Computed values

[r2SCAN] La2CoAuC [#123]: elastic constant C11 = 168 GPa, elastic constant C12 = 57.6 GPa, elastic constant C13 = 36.2 GPa, elastic constant C33 = 244 GPa, elastic constant C44 = 22.8 GPa, elastic constant C66 = 29.0 GPa
[r2SCAN+rVV10] C4H22Cl3O10Pr [#2]: elastic constant C11 = 39.7 GPa, elastic constant C12 = 24.9 GPa, elastic constant C13 = 20.8 GPa, elastic constant C22 = 46.3 GPa, elastic constant C23 = 19.1 GPa, elastic constant C33 = 44.4 GPa